According to r²SCAN+rVV10, NpHIBr (space group R3m, no. 160) has an electron effective mass for density of states calculations of 14 m₀, an effective conduction band density of states (300 K) of 1.3e+21 per cm³, an energy of the next same-spin conduction band above the lowest conduction band of 0.00 eV, a hole DOS mass mdh of 29 m₀, an effective density of states at the valence band edge at 300 K of 4e+21 per cm³ and an E(VB) − E(VB−1) in the spin channel of the valence-band maximum of 0.00 eV.